Calculated properties

Task: estimate the LDA result for the (010) surface of LuNi (space group Pnma) (8.0 Å film).
Answer: density of states within about 0.2 eV of the Fermi energy 0.728 states/eV per atom

Task: estimate the r2SCAN+SOC result for a neutral La interstitial in La4BiAsSe2 (space group P2/m) (32-atom cell, from the pure elements) (remark: doubtful: it includes the strain energy of another functional's geometry).
Answer: E_form 3.53 eV

Q: What does MS1 give for the (010) surface of CaCuBi (space group Pnma) (11.5 Å film) (remark: doubtful: it includes the strain energy of another functional's geometry)?
A: The surface energy σ is 0.73 J m-2.

Task: estimate the HISS result for a Se(S) (q = 0) center in orthorhombic Zn4SSeTe2 (space group Pmm2) (32-atom cell).
Answer: theoretical widest gap in the density of states around E_F 2.256 eV and theoretical HOMO-LUMO gap 2.256 eV

Q: What does r2SCAN-L give for a Nb(Ta) center in cubic Sr2TaRuO6 (space group Fm-3m) (1 in 4) (remark: doubtful: it includes the strain energy of another functional's geometry)?
A: The ΔE_sub is 0.45 eV.

Q: What does r2SCAN+D3(BJ) give for a 2D slab of monoclinic Ti2VSe6 (space group C2/m) (2 layers)?
A: The workfunction is 5.77 eV.

Task: estimate the LDA result for a Rh(Si) center in tetragonal silicon(IV) sulfide (space group I-42d) (1 in 8).
Answer: net μ_spin per cell 1 μB and highest spin moment of any atom 0.419 μB

Q: What does r²SCAN give for monoclinic Ga2AlB2P5 (space group Cm)?
A: The reciprocal of the direction-averaged inverse hole effective mass is 0.288 m₀.

Q: What does EV93 give for the (11-20) hexagonal HfZr2TiN4 surface (space group P-6m2) (6.2 Å film)?
A: The theoretical energy band gap is 0.00 eV.

Q: What does r²SCAN give for a C(N) center in hexagonal hafnium(III) nitride (HfN) (space group P6_3/mmc) (1 in 24) (remark: doubtful)?
A: The ΔE_sub is 1.69 eV.

Task: estimate the HSE06 result for A15 V3Pt.
Answer: B_0 249 GPa

Task: estimate the LDA result for the (110) tetragonal MoPt2Cu surface (space group P4/mmm) (7.8 Å film) (remark: doubtful: it includes the strain energy of another functional's geometry).
Answer: surface energy σ 2.80 J m-2

Task: estimate the EAM (force field) result for the (001) monoclinic Au5Cu2 surface (space group C2/c) (3.6 Å film).
Answer: surface energy σ 1.95 J m-2

Q: What does TPSS give for Ag2Au3Sn (space group C2)?
A: The spectral reflectance at 589 nm is 73.77 %, the refractive index at 589 nm is 1.563, the absorption index k at 589 nm is 4.155, the refractive index at 193 nm is 1.325 and the absorption index k at 193 nm is 1.636.

Q: What does HSE06 give for a Mo(Al) center in NiAs-type aluminum monophosphide (space group P6_3/mmc) (1 in 24)?
A: The density of states within about 0.4 eV of the Fermi energy is 0.103 states/eV per atom, the spin polarisation near the Fermi level is 14.90 %, the net μ_spin per cell is 2.605 μB and the highest spin moment of any atom is 1.867 μB.

Q: What does LDA give for a Va(Ni) (q = 0) center (site 1 of 4) in trigonal Sc3Ni8In (space group P3m1) (36-atom cell)?
A: The density of states within about 0.4 eV of the Fermi energy is 0.819 states/eV per atom.